CuBS2 (I-42d, tetragonal) was studied in DFT (r2SCAN), where its band gap's slope at 300 K equals -0.23 meV/K, its band gap's zero point shift equals -92 meV, its band gap's shift at 300 K equals -134 meV, its band gap's change from 0 to 300 K equals -42 meV and its mean electronic permittivity equals 7.80. Within DFT (r2SCAN), majindeite (Mo3Mg2O8) is found to have a band gap's slope at 300 K (by thermal expansion) of -0.01 meV/K, a band gap's zero point shift (by thermal expansion) of -4 meV and a band gap's shift at 300 K (by thermal expansion) of -5 meV. Ba2GeSe4 (P21/m) was studied in DFT (r2SCAN), where its band gap's slope at 300 K (by vibrations at a fixed lattice) equals -0.83 meV/K, its band gap's zero point shift (by vibrations at a fixed lattice) equals -150 meV and its band gap's shift at 300 K (by vibrations at a fixed lattice) equals -335 meV. Within DFT (r2SCAN), CdCN2 (cadmium cyanamide) (R-3m, rhombohedral) is found to have a band gap's slope at 300 K (by vibrations at a fixed lattice) of -0.91 meV/K, a band gap's zero point shift (by vibrations at a fixed lattice) of -377 meV and a band gap's shift at 300 K (by vibrations at a fixed lattice) of -536 meV.